1. rhombohedral BaTiO3 in R3m, interstitial Ag: r2SCAN with HSE06 band edges (remark: a lower state may be missing; such peaks were too low in GaN) Eem (radiative h⁺ capture, initial charge +1) 0.90 eV
2. Al1 In1 P2 in P-4m2, point defect Mn_In: r2SCAN with HSE06 band edges (remark: such peaks were too low in GaN; this method missed its lab check on levels) peak emission energy Eem for electron capture at charge 0 (if radiative) 1.34 eV